Calculated properties

HSE06 run on rhombohedral LaAlO3 in R-3c, Ca on La's site next to a vacancy of Al (remark: a level of Ca_La–v_Al may be missing) finished: binding energy Eb (Fermi level in the middle of the gap, positive means attraction) = -0.43 eV, binding energy Eb (Fermi level at the conduction band minimum, positive means attraction) = -0.43 eV